DFT results

Formula, Symmetry, System, Method, Remark, Result
Sr-Ni-Cu-Au compound SrNiCuAu, "Pm, monoclinic", under biaxial strain of +1% in the (100) plane, DFT-PBEsol, -, "near-Fermi-level density of states (DOS, window half-width ≈ 0.2 eV) 0.472 states/eV per atom; strain energy 1.307 meV per atom; average in-plane stress (σxx + σyy)/2 (tensile > 0) 1.042 GPa"
monoclinic vanadium ditelluride, -, -, rev-vdW-DF2, -, "near-Fermi-level density of states (DOS, window half-width ≈ 0.2 eV) 0.574 states/eV per atom"
Ta-Mo-Co-Ni compound TaMoCo₃Ni₃, "Amm2, orthorhombic", -, DFT (LDA), -, "near-Fermi-level density of states (DOS, window half-width ≈ 0.2 eV) 0.646 states/eV per atom"
ordered ScTe₀.₅S₀.₅, "R3̄m, rhombohedral", in the Y₂TeS lattice, PBEsol+SOC, -, "near-Fermi-level density of states (DOS, window half-width ≈ 0.2 eV) 0.535 states/eV per atom"
Pt-Co-Pd-Ni compound PtCo₂PdNi₄, "Pmmm, orthorhombic", uniaxial [100] strain of +1%, DFT (r2SCAN), "doubtful: the cells may be in different spin or electronic states, so their differences needn't come from the stated change", "near-Fermi-level density of states (DOS, window half-width ≈ 0.2 eV) 1.029 states/eV per atom; degree of spin polarisation around EF -74.83 %; largest local magnetic moment (spin contribution) 2.068 Bohr magnetons"
zirconium cobalt antimonide ZrCo₂Sb₂, "P3̄m1, trigonal", at 6 GPa, hybrid DFT (HSE06), -, "near-Fermi-level density of states (DOS, window half-width ≈ 0.2 eV) 0.318 states/eV per atom"
calcium iridium zinc carbide Ca₂IrZnC, "P4/mmm, tetragonal", at 20 GPa, DFT (r2SCAN), -, "near-Fermi-level density of states (DOS, window half-width ≈ 0.2 eV) 0.419 states/eV per atom"
Cl₆HPd, "C2/m, monoclinic", -, r²SCAN+D3(BJ), -, "near-Fermi-level density of states (DOS, window half-width ≈ 0.2 eV) 1.270 states/eV per atom"
Mn-Fe-Co compound Mn₃Fe₂Co₂, "Fmmm, orthorhombic", uniaxial [001] strain of +2.4%, DFT (r2SCAN), -, "near-Fermi-level density of states (DOS, window half-width ≈ 0.2 eV) 0.628 states/eV per atom; degree of spin polarisation around EF -52.50 %; largest local magnetic moment (spin contribution) 3.698 Bohr magnetons; strain energy 4.692 meV per atom; tension-positive uniaxial stress 4.891 GPa"
Pt2Pb3, P-3m1, on the lattice of Pt2In3, r²SCAN+SOC, -, "near-Fermi-level density of states (DOS, window half-width ≈ 0.2 eV) 0.395 states/eV per atom"
Pd4SnSb, P4mm, -, DFT (r2SCAN), -, "near-Fermi-level density of states (DOS, window half-width ≈ 0.2 eV) 0.446 states/eV per atom"
Zr-Ga compound Zr₃Ga₅, "Pmmm, orthorhombic", -, DFT-PBEsol, -, "near-Fermi-level density of states (DOS, window half-width ≈ 0.2 eV) 0.497 states/eV per atom"
Mg-Sc-Pt compound Mg₂Sc₂Pt₃, "R3̄m, rhombohedral", -, DFT (r2SCAN), -, "near-Fermi-level density of states (DOS, window half-width ≈ 0.2 eV) 0.523 states/eV per atom"
Y-Ni-In compound YNi₂In, "P6₃/mmc, hexagonal", -, DFT (r2SCAN), -, "near-Fermi-level density of states (DOS, window half-width ≈ 0.2 eV) 0.658 states/eV per atom"
LiRuC2O6, R-3, -, DFT-PBEsol, -, "near-Fermi-level density of states (DOS, window half-width ≈ 0.2 eV) 0.428 states/eV per atom; degree of spin polarisation around EF -98.24 %; arithmetic mean of the Voigt and Reuss shear moduli 46.25 GPa; VRH Young's modulus 117.0 GPa; elastic stiffness coefficient c11 206.8 GPa; elastic stiffness coefficient c12 60.24 GPa"
rubidium vanadium bromide Rb₂VBr₅, "I4mm, tetragonal", -, DFT-PBEsol, -, "near-Fermi-level density of states (DOS, window half-width ≈ 0.2 eV) 0.830 states/eV per atom; degree of spin polarisation around EF 100 %; largest local magnetic moment (spin contribution) 1.864 Bohr magnetons"
zinc bismuth oxide ZnBi₂O₆, "C2, monoclinic", -, DFT (LDA), "doubtful: the average over energy may be far from the value at the Fermi level itself, and can even change the other way", "near-Fermi-level density of states (DOS, window half-width ≈ 0.2 eV) 0.178 states/eV per atom"
hafnium zirconium germanide Hf₂ZrGe₂, "P4/mbm, tetragonal", -, optB88-vdW, -, "near-Fermi-level density of states (DOS, window half-width ≈ 0.2 eV) 0.735 states/eV per atom"
titanium niobium tungsten carbide TiNb₂WC₄, "R3m, rhombohedral", -, hybrid DFT (HSE06), -, "near-Fermi-level density of states (DOS, window half-width ≈ 0.2 eV) 0.277 states/eV per atom"
BaAl2NbO6, I-42m, at 6 GPa, DFT (r2SCAN), -, "near-Fermi-level density of states (DOS, window half-width ≈ 0.2 eV) 0.418 states/eV per atom"
PtSe2, P63/mmc, -, mTASK, -, "near-Fermi-level density of states (DOS, window half-width ≈ 0.2 eV) 0.528 states/eV per atom"
Ta-Zr compound Ta₄Zr, "I4/m, tetragonal", -, LAK, -, "near-Fermi-level density of states (DOS, window half-width ≈ 0.2 eV) 1.254 states/eV per atom"
tantalum niobium boride Ta₂NbB₆, "R3̄m, rhombohedral", -, hybrid DFT (HSE06), -, "near-Fermi-level density of states (DOS, window half-width ≈ 0.2 eV) 0.274 states/eV per atom"
Lu-Hf-In compound LuHfIn, "P4/nmm, tetragonal", -, DFT-PBEsol, -, "near-Fermi-level density of states (DOS, window half-width ≈ 0.2 eV) 0.836 states/eV per atom"
HfTiSb, P-62m, -, DFT-PBEsol, -, "near-Fermi-level density of states (DOS, window half-width ≈ 0.2 eV) 1.156 states/eV per atom"
As₃B₄InN₂, "R3m, rhombohedral", -, GFN1-xTB (tight binding), -, "near-Fermi-level density of states (DOS, window half-width ≈ 0.2 eV) 0.130 states/eV per atom"
TiIr, P4/mmm, "+1.6% uniaxial strain along [110], other dimensions held", DFT (r2SCAN), -, "near-Fermi-level density of states (DOS, window half-width ≈ 0.2 eV) 0.893 states/eV per atom; average vF 4.388 10⁵ m/s; strain energy 4.033 meV per atom; tension-positive uniaxial stress 5.108 GPa"
1T-SiTe2, P-3m1, +3% uniaxial strain along [11-20], DFT (LDA), -, "near-Fermi-level density of states (DOS, window half-width ≈ 0.2 eV) 0.449 states/eV per atom; average vF 5.153 10⁵ m/s"
BiGeTa, "P4/nmm, tetragonal", in the TaGeSb lattice, vdW-DF3-opt2, -, "near-Fermi-level density of states (DOS, window half-width ≈ 0.2 eV) 0.313 states/eV per atom"
zirconium gallium silicide Zr₄GaSi, "I422, tetragonal", at 3 GPa, HSE12, -, "near-Fermi-level density of states (DOS, window half-width ≈ 0.2 eV) 0.527 states/eV per atom"
barium lutetium tungsten oxide Ba₂LuWO₆, "P4/mmm, tetragonal", uniaxial [100] strain of +1%, DFT-PBEsol, -, "near-Fermi-level density of states (DOS, window half-width ≈ 0.2 eV) 0.276 states/eV per atom; strain energy 1.034 meV per atom; tension-positive uniaxial stress 2.575 GPa"
Ir-Rh-In compound IrRhIn₄, "P4/mmm, tetragonal", -, DFT-PBEsol, -, "near-Fermi-level density of states (DOS, window half-width ≈ 0.2 eV) 0.521 states/eV per atom"